Simulation summary

Within r²SCAN+rVV10, H6 N2 Rb1 Te1 in C2/c is found to have a minimum nitrogen–hydrogen bond distance d_min of 1.02 Å, a minimum rubidium–nitrogen bond distance d_min of 2.94 Å and a minimum hydrogen–tellurium bond distance d_min of 3.02 Å.